{"formula": "beta-gallium sesquioxide", "case": "nearest-neighbor Li_Ga–V_O pair, O site: 3-fold Ga coordination, mean distance 1.91 Å, Ga site: 6-fold O coordination, mean distance 2.00 Å, net moment 1 μB (q = -1) and 0 μB (q = -2), metastable geometry for q = -2", "xc": "DFT-r2SCAN", "remark": "one charge is never the lowest (negative U); this method missed its lab check", "(-/2-) level relative to the valence band maximum [eV]": 2.62, "(-/2-) level's depth below the conduction band minimum [eV]": 0.40}